Computed values

Within r²SCAN, an O atom (bonded to 3 Zn; 3.31 Å from the defect) at an O vacancy holding one H (charge -1; as H on metal; the missing O was bonded to 1 In, 2 Ga and 1 Zn; nearest metals Ga at 1.3 Å, In at 1.7 Å, Zn at 2.7 Å, Ga at 3.1 Å and Zn at 3.3 Å) in amorphous InGaZnO_x (In/Ga/Zn molar ratio 2/1/3) (remark: such values missed their lab check; a learned potential made the glass; metals trap two of the electrons, and in HSE06 such forms are almost never as stable as charge +1; the sign means little, as η is near 1) is found to have a ¹⁷O QCC (C_Q) of 2.21 MHz and an asymmetry η_Q of the quadrupole coupling tensor of 0.97. the reaction NiCl2* + SiCl3* → NiCl* + SiCl4* on Ni-terminated δ-Ni2Si(100) (axes b < a < c) was studied in RPBE//rev-vdW-DF2 (remark: further bonds break past the saddle), where its transition-state energy relative to the separately adsorbed reactants equals 1.40 eV.